Calculated properties

With RS-DDH+SOC, we obtain for a neutral vacancy on the Te sublattice (site 2 of 3) in Pb8 Se3 Te5 (Pmm2) (cell size N_atoms = 32) (remark: doubtful) a computed ε(lowest unoccupied) − ε(highest occupied) of 0.000 eV.